PBEsol gives Ti2SiN4 (#9) a mean distance from the Ti site to its 4 nearest neighbours of 1.929 Å. PBEsol gives SnTi2O6 (C2) a mean distance from the Ti site to its 4 nearest neighbours of 1.810 Å. PBE predicts that titanium(IV) oxide (TiO2) (#15) has a mean distance from the Ti site to its 4 nearest neighbours of 1.820 Å. PBEsol gives TiAl3N4 (Pm) a mean distance from the Ti site to its 4 nearest neighbours of 1.990 Å. PBEsol predicts that Pb2ZrTiSe6 (#8) has a mean distance from the Ti site to its 4 nearest neighbours of 2.461 Å. PBEsol predicts that GeTi2O6 (C2) has a mean distance from the Ti site to its 4 nearest neighbours of 1.812 Å. PBEsol predicts that TiSi3O8 (#5) has a mean distance from the Ti site to its 4 nearest neighbours of 1.800 Å. PBE gives ordered Hf0.5Ti0.5O2 (#11) a mean distance from the Ti site to its 4 nearest neighbours of 1.959 Å.